With PET-MAD-S 1.6 (machine-learned potential), we obtain for K2ZrWS6 [P4/mmm, no. 123] (remark: without LO-TO splitting) a highest zone-center phonon of 416 cm-1.
Calculations on Ti3V3Tl2C2 [P-4m2, no. 115] with PET-OMat-S (machine-learned potential) (remark: without LO-TO splitting) yield a highest zone-center phonon of 684 cm-1.
Calculations on LiAuCuAl [F-43m, no. 216] with PET-OMat-S (machine-learned potential) (remark: without LO-TO splitting) yield a highest zone-center phonon of 416 cm-1.
With SevenNet-l3i5 (machine-learned potential), we obtain for InAlCuO4 [R3m, no. 160] (remark: without LO-TO splitting) a highest zone-center phonon of 641 cm-1.